SrMgAlSn2 [I-4m2], Sb substituting for Sn, 1 in 10 | rev-vdW-DF2 (remark: doubtful: it includes the strain energy of another functional's geometry) | substitution energy -0.3 eV